Computed values

According to r2SCAN50, a substitutional B impurity at the C site in HgCoC₄N₄S₄ [I4̄, No. 82] (x_B = 12.5%) has a calculated HOMO-LUMO energy gap ΔE_HL of 4.789 eV, a total magnetic moment per cell of 7 μ_B and a highest spin magnetic moment among all atomic sites of 2.725 μ_B.